{"formula": "amorphous SiO₂ surface bearing 4.1 OH groups per nm²", "case": "reaction [C4H11O2Si]* + Ru(tmm)(CO)3 → [C4H11O2Si]Ru(tmm)(CO)2* + CO (Ru(tmm)(CO)3 = tricarbonyl(trimethylenemethane)ruthenium) at a full inhibitor layer of butyltrihydroxysilane (bound by Si(nBu)(OH)3 + H* → SiC4H11O2* + H2O; 2.8 per nm²), 10 Pa gas pressure, 1.45 nm² cell", "xc": "transition-state theory on optB88-vdW//r2SCAN+rVV10", "remark": "not checked against measurements; an unconfirmed saddle; one patch of a glass that a learned potential made; the separated products may be too high; the slab has a lower form; with estimated vibrations", "base-10 logarithm of the per-site net rate in s⁻¹ at 150 °C, assuming no competing reactions": -10.2, "base-10 logarithm of the per-site net rate in s⁻¹ at 250 °C, assuming no competing reactions": -8.6, "base-10 logarithm of the per-site net rate in s⁻¹ at 350 °C, assuming no competing reactions": -7.5}